{"compound": "HfTa2Co2CuInSnGe", "space_group": "P3m1", "method": "r2SCAN meta-GGA", "compression modulus [GPa]": 160}
{"compound": "Al1 Sc1", "space_group": "No. 166", "method": "r2SCAN meta-GGA", "volume [Å3/atom]": 19.6}
{"compound": "Na3GaSiO5", "space_group": "Pna21", "method": "r2SCAN meta-GGA", "volume [Å3/atom]": 12.6}
{"compound": "Ag1 Cu1 Pd2", "space_group": "No. 166", "method": "r2SCAN+rVV10", "compression modulus [GPa]": 166}
{"compound": "Sr20Ag33", "space_group": "Cm", "method": "r2SCAN+rVV10", "mass density [g/cm^3]": 6.03, "decomposition energy ΔEd (compound minus competing phases) [meV atom⁻¹]": 29, "E_coh per atom [eV per atom]": 2.94, "electronic DOS g(EF) [per eV per atom]": 0.39}
{"compound": "Re4TcC3", "space_group": "P-6m2", "method": "DFT (PBEsol)", "E_form [eV per atom]": -0.09}
{"compound": "O6 Rb1 Ta1 Te1", "space_group": "No. 74", "system": "(001) slab", "method": "r2SCAN meta-GGA", "remark": "may be polar", "E_surf [J m⁻²]": 1.21}
{"compound": "Ca1 Mg1 N4 Zr2", "space_group": "No. 160", "method": "r2SCAN meta-GGA", "net spin moment [μB per atom]": 0.00}
{"compound": "Ba1 C8 F3 K19 N16 O1", "space_group": "No. 8", "system": "(20-1) slab", "method": "r2SCAN+rVV10", "E_surf [J m⁻²]": 0.42}
{"compound": "Ge1 Sr1", "space_group": "No. 19", "method": "r2SCAN meta-GGA", "compression modulus [GPa]": 39}
{"compound": "NiRuTe4", "space_group": "P21/c", "system": "(010) surface", "method": "r2SCAN+rVV10", "work function [eV]": 4.59}
{"compound": "In3 Ta1 Te4", "space_group": "No. 62", "method": "HSE06 hybrid DFT", "calculated energy gap [eV]": 1.39}
{"compound": "C40 Si39 Ti1", "space_group": "No. 6", "method": "r2SCAN meta-GGA", "mass density [g/cm^3]": 3.24, "decomposition energy ΔEd (compound minus competing phases) [meV atom⁻¹]": 29, "E_coh per atom [eV per atom]": 6.43}
{"compound": "As1 Ca2 Ga1 O3 Zn1", "space_group": "No. 129", "method": "r2SCAN meta-GGA", "net spin moment [μB per atom]": 0.00}
{"compound": "LiMgZrTaN4", "space_group": "C2", "method": "r2SCAN meta-GGA", "modulus of rigidity [GPa]": 112, "modulus of elasticity in tension [GPa]": 275}
{"compound": "Ca2Zr5N8", "space_group": "C2/m", "method": "r2SCAN meta-GGA", "E_form [eV per atom]": -1.75}
{"compound": "Bi6 Pt1 Ru1", "space_group": "No. 31", "method": "r2SCAN meta-GGA", "E_form [eV per atom]": -0.01}
{"compound": "Ag1 Ca4 Zn3", "space_group": "No. 25", "method": "r2SCAN meta-GGA", "E_form [eV per atom]": -0.26}
{"compound": "Gd1 Ge14 Na1 O48 Ti16", "space_group": "No. 1", "method": "r2SCAN+U+rVV10", "volume [Å3/atom]": 13.3}
{"compound": "O64 Os1 W15 Zr8", "space_group": "No. 146", "method": "r2SCAN meta-GGA", "E_form [eV per atom]": -2.58}
{"compound": "ilmenite-type ZnSnO3", "method": "r2SCAN meta-GGA", "E_form [eV per atom]": -1.72}
{"compound": "SrZn3O4", "space_group": "Cmc21", "method": "G0W0 from r2SCAN", "calculated G₀W₀ gap [eV]": 3.48}
{"compound": "Ba1 Ca2 Li4 N6 Si2", "space_group": "No. 12", "system": "(201) slab", "method": "r2SCAN meta-GGA", "ionisation energy [eV]": 2.18}
{"compound": "CsAg2VSeS3", "space_group": "Ama2", "system": "elements: metals", "method": "r2SCAN+rVV10", "minimum anti-site pair energy [eV]": 1.35}
{"compound": "Ce2 Co3 Ga1", "space_group": "No. 194", "method": "r2SCAN meta-GGA", "modulus of rigidity [GPa]": 20, "modulus of elasticity in tension [GPa]": 56}
{"compound": "B1 C7 K1", "space_group": "No. 187", "system": "(0001) slab", "method": "r2SCAN+rVV10", "work function [eV]": 1.51}
{"compound": "Cs1 La2 Sb1 Te2", "space_group": "No. 164", "method": "r2SCAN+rVV10", "compression modulus [GPa]": 35}
{"compound": "Pb1 S2", "space_group": "No. 140", "method": "r2SCAN meta-GGA", "net spin moment [μB per atom]": 0.00}
{"compound": "Cd16 Ge15 N32 Ru1", "space_group": "No. 1", "method": "r2SCANh", "calculated energy gap [eV]": 0.58}
{"compound": "Ca7 Cd4 Sb4 Te5", "space_group": "No. 164", "method": "r2SCAN+rVV10", "decomposition energy ΔEd (compound minus competing phases) [meV atom⁻¹]": 16}
{"compound": "B2 Fe1 Nb2", "space_group": "No. 127", "method": "r2SCAN meta-GGA", "modulus of rigidity [GPa]": 169, "modulus of elasticity in tension [GPa]": 414}
{"compound": "Al3 As1 Ge1 Mg1 Te2", "space_group": "No. 4", "method": "HSE06 hybrid DFT", "E_form [eV per atom]": -0.50}